First-principles data

| crystal | space group | system | functional | remark | result |
|---|---|---|---|---|---|
| zinc-blende cadmium(II) selenide | - | (1 1 0) surface plane, 10.8 Å thick | DFT-LDA | doubtful: it includes the strain energy of another functional's geometry | surface energy per unit area 0.42 J/m2 |
| trigonal Ga8 S2 Se5 Te1 | P3m1, no. 156 | Vac_{Se}^0 center (site 1 of 5), 48-atom simulation cell | HSE06+D3(BJ) | - | calculated largest gap near E_F 0.676 eV; calculated E_LUMO − E_HOMO 0.676 eV |